monoclinic HfZrO (P2/m) by r2SCAN+rVV10 => atomic volume 15.4 Å³/atom
Sr3Cu2Ge3 (Cmcm), (110) surface, 7.9 Å film by HSE12s => calculated energy gap 0.00 eV
YSc2Sb3 (I4/mmm), (100) surface, 8.4 Å film by PBEsol => density of states within about 0.2 eV of the Fermi energy 0.318 states/eV per atom
tetragonal Sr2Rh4ZnSn3 (P-4m2), neutral Sn-site vacancy (4-fold site), 30-atom cell by MGGAC => density of states within about 0.4 eV of the Fermi energy 0.434 states/eV per atom
orthorhombic PdGa3 (Cmcm) by r2SCAN+SOC => calculated energy gap 0.00 eV
tetragonal Rb4KI5 (110) (I4/mmm), 14.5 Å film by LDA => conduction band minimum below the vacuum level 2.27 eV
Y4ScAu5 (P4/mmm), (110) surface, 9.9 Å film by HSE06 (remark: doubtful: it includes the strain energy of another functional's geometry) => surface energy γ 1.08 J/m²
monoclinic Y4PtSe2S (P2/m), neutral Pt-site vacancy, 32-atom cell by LDA => density of states within about 0.4 eV of the Fermi energy 0.567 states/eV per atom
Mo3Ir (Pm-3n) by LDA => density of states within about 0.4 eV of the Fermi energy 1.120 states/eV per atom
hexagonal NiSe (P63/m) by LDA => density of states within about 0.4 eV of the Fermi energy 0.685 states/eV per atom
tetragonal BaRhIrSn2 (P4/nmm) by r2SCAN+SOC => density of states within about 0.4 eV of the Fermi energy 0.631 states/eV per atom
tetragonal HfTiCu3 (P4/nmm), Ta at the Hf position, 1 in 8 by PET-OMAD-S (machine-learned potential) => substitutional energy 0.81 eV
tetragonal SrNiAgGe (100) (P4/nmm), 7.9 Å film by PBEsol => density of states within about 0.2 eV of the Fermi energy 0.510 states/eV per atom
monoclinic Y8C2SeS3 (C2/m) by PBEsol => formation energy -1.37 eV atom⁻¹
monoclinic Bi5S7 (C2/m), neutral S-site vacancy (site 4 of 4), 36-atom cell, Bi-rich by r2SCAN (remark: doubtful) => defect formation energy -0.07 eV
hexagonal ScPt2Zn (P63/mmc) by r2SCAN+SOC => density of states within about 0.4 eV of the Fermi energy 0.407 states/eV per atom
tetragonal LaNiBN (100) (P4/nmm), 7.4 Å film by MACE-MPA-0 (machine-learned potential) => surface energy γ 1.37 J/m²
triclinic Mg5Pt2 (P-1), neutral Mg-site vacancy (next to 5 Mg and 3 Pt), 28-atom cell, Pt-rich by HSE06 (remark: doubtful: it includes the strain energy of another functional's geometry) => defect formation energy 0.34 eV
monoclinic Ag5F3Br2 (100) (C2/m), 10.3 Å film by HSEsol+SOC (remark: doubtful: it includes the strain energy of another functional's geometry) => surface energy γ 0.37 J/m²
WNi2, (110) surface slab, about 11 Å thick ({111} on the underlying cubic axes), with Pd for the outermost Ni by SOGGA => calculated energy gap 0.00 eV
tetragonal Pt9Cu2In (P4/mmm), neutral Pt-site vacancy (site 3 of 4), 24-atom cell, from the pure elements by vdW-DF3-opt1 (remark: doubtful: it includes the strain energy of another functional's geometry) => defect formation energy 1.70 eV
rhombohedral Na3LaCl6 (11-20) (R-3), 14.0 Å film by HISS => conduction band minimum below the vacuum level 2.00 eV
YInSe3 (P21/m), (010) surface, 14.5 Å film by HSE06 (remark: doubtful: the cells may differ in a second way, such as a distortion that only some of them made, so their differences needn't come from the stated change) => calculated E_g (direct) 2.583 eV
orthorhombic Mg6CdZnO8 (Cmmm), Ca at the Mg position (site 2 of 2), 1 in 12 by PBEsol => substitutional energy 0.07 eV